DFT results

We ran mBEEF on SrMgZn2HF7 [#38] (remark: doubtful: it includes the strain energy of another functional's geometry) and found that its mixing enthalpy with respect to Cmmm SrMgZn2F8 and Cmmm SrMgZn2H8 is -6.276 meV atom⁻¹.

We ran GW (G₀W₀@HSE06) on AlSb [P42/mnm] and found that its calculated direct band gap is 1.768 eV. When AlSb (F-43m) is measured, the smallest direct gap is 2.2 eV (Gamma-point gap).

We ran SevenNet-l3i5 (machine-learned potential) on Ti5TaAl2C4 [#156] and found that its C44 is 75.90 GPa, its isotropic Poisson ratio (VRH) is 0.276, its aggregate compressional wave velocity V_P is 7.158 km/s, its aggregate shear-wave velocity V_S is 3.979 km/s and its θ_D from the mean sound velocity is 562.6 K.

We ran SevenNet-0 (machine-learned potential) on ReRh2 [#63] ((010)-plane biaxial strain: -2%) (remark: without LO-TO splitting) and found that its maximum zone-center phonon frequency (no LO-TO splitting) is 189 cm^-1.

We ran HSE on TaSn3S5Te2Se [#6] and found that its D(E) averaged from about 0.4 eV below to about 0.4 eV above E_F is 0.137 states/eV per atom.

When CdZn3O4 [#160] (-2.4% (11-20) biaxial strain, out-of-plane dimension fixed) is calculated with r²SCAN, the mean in-plane stress (negative in compression) is -7.928 GPa.

When MgCd3O4 [P-43m] (+1.5% uniaxial strain along [110], other dimensions held) is calculated with HSE, the minimum optical phonon frequency ω_min at the Γ point (imaginary modes negative) is 88.05 cm^-1.

We ran rVV10 on 1T-VS2 [P-3m1] and found that its D(E) averaged from about 0.2 eV below to about 0.2 eV above E_F is 0.571 states/eV per atom, its Fermi-surface average of v_F is 3.079 10⁵ m/s, its spin polarisation in the vicinity of the Fermi level is 3.54 % and its largest single-site spin moment (m_max) is 0.566 Bohr magnetons.

When CdHg3O4 [#6] (+2% (010) biaxial strain, out-of-plane dimension fixed) is calculated with optB86b-vdW, the calculated bandgap is 0.41 eV.

We ran HSE on AlBNP [#156] ((0001)-plane biaxial strain: -0.75%) and found that its calculated bandgap is 2.02 eV.

We ran SevenNet-0+D3(BJ) (machine-learned potential) on Ga4PAsSb2 [#25] (uniaxial strain ∥ [010]: -0.75%) (remark: without LO-TO splitting) and found that its maximum zone-center phonon frequency (no LO-TO splitting) is 318 cm^-1.

When HfNbVN3 [#149] is calculated with PET-OMat-S (machine-learned potential), the minimum optical phonon frequency ω_min at the Γ point (imaginary modes negative) is 122.2 cm^-1.